{"formula": "CuGeAsTe", "sg": "R3m", "xc": "MS0", "density of states N(E) averaged over approximately EF ± 0.4 eV [states/eV per atom]": 0.278}
{"formula": "BiIrTi6", "sg": "Pm-3", "case": "copper at the iridium position (Cu_{Ir}), site fraction 1/4", "xc": "hybrid DFT (HSE06)", "density of states N(E) averaged over approximately EF ± 0.4 eV [states/eV per atom]": 0.640}
{"formula": "Al2Cu3Ti5", "sg": "P3m1", "case": "neutral vacant copper site (Va_{Cu}) (site 3 of 3), supercell size: 40 atoms", "xc": "r2SCAN+D3(BJ)", "density of states N(E) averaged over approximately EF ± 0.4 eV [states/eV per atom]": 0.786}
{"formula": "Ti5ZnAl2", "sg": "C2/m", "case": "Sn substituting for Al, 1 in 8", "xc": "DFT-PBEsol", "remark": "doubtful: it relaxed to a cell whose proportions differ from the given one's by over 8%", "density of states N(E) averaged over approximately EF ± 0.4 eV [states/eV per atom]": 0.996}